Simulation summary

orthorhombic La₂STe₂ (Cmc2₁)
functional: DFT-HSE06
unit-cell parameter a: 4.539 Å
b lattice parameter: 17.79 Å
c: 8.258 Å

Mg3Y2Sc (P4/mmm)
functional: DFT-r2SCAN
unit-cell parameter a: 3.734 Å
c: 11.28 Å
ρ: 3.122 g/cm3
nearest-neighbor distance averaged over all atoms: 3.212 Å
shortest nearest-neighbor distance: 3.142 Å

TiNbAlC (P-3m1), Hf substituting for Ti, 12.5% Hf
functional: DFT-r2SCAN
unit-cell parameter a: 3.092 Å
c: 13.90 Å
avg. dopant–NN distance (3 neighbors): 2.208 Å
relative change in volume per atom: 1.167 %

tetragonal ZrRh₅Si (P4/mmm), Ag dopant on a Rh site (11-fold site), 1 in every 20 substituted
functional: DFT-r2SCAN
unit-cell parameter a: 3.967 Å
c: 6.688 Å
avg. dopant–NN distance (2 neighbors): 2.498 Å
relative change in volume per atom: 0.777 %

tetragonal PdAuSn (I4mm)
functional: DFT-r2SCAN
unit-cell parameter a: 3.613 Å
c: 8.415 Å

C40 CrSi₂, Cd dopant on a Si site, 1 in every 18 substituted
functional: DFT-r2SCAN
unit-cell parameter a: 4.434 Å
c: 6.334 Å
avg. dopant–NN distance (10 neighbors): 2.602 Å
relative change in volume per atom: 3.442 %

cubic TiRhCu₄ (F-43m), Nb dopant on a Ti site, 1 in every 4 substituted
functional: DFT-r2SCAN
unit-cell parameter a: 6.700 Å
avg. dopant–NN distance (16 neighbors): 2.810 Å
relative change in volume per atom: 0.325 %

monoclinic ordered Ta₀.₅Nb₀.₅Co (P2₁/m)
functional: DFT-r2SCAN
unit-cell parameter a: 4.983 Å
b lattice parameter: 3.930 Å
c: 6.056 Å
ρ: 11.51 g/cm3
nearest-neighbor distance averaged over all atoms: 2.526 Å
lattice angle β of the conventional cell: 107.7 °